Computed values

Calculations on the Nb-Pt compound NbPt<sub>3</sub> (Pm-3m) with DFT-PBEsol yield a min. optical phonon freq. at Γ (imag. as negative) of 106.6 cm-1.
With DFT-PBEsol, we obtain for RhIn2 (I4/mcm) (remark: without LO-TO splitting) a highest optical phonon frequency at Γ of 230 cm-1.